Simulation summary

| formula | space group | theory | result |
|---|---|---|---|
| AgHg2GaS4 | I-42m | r²SCAN | average on-site IFC (Ag) 43 N/m; average on-site IFC (Hg) 65 N/m; average on-site IFC (Ga) 170 N/m; average on-site IFC (S) 128 N/m |
| YNi5 | P6/mmm | r²SCAN | rms vibrational amplitude of yttrium along a single axis at T = 0 K 0.040 Å; rms vibrational amplitude of nickel along a single axis at T = 0 K 0.041 Å |
| monoclinic CaV<sub>2</sub>O<sub>2</sub>F<sub>8</sub> | C2/m, monoclinic | r²SCAN+rVV10 | calculated minimum direct band gap 3.68 eV |
| orthorhombic Ba<sub>2</sub>InAsS<sub>5</sub> | Cmc2<sub>1</sub>, orthorhombic | r²SCAN and r²SCAN+rVV10 | maximum clamped-ion Pockels coefficient 0.80 pm/V |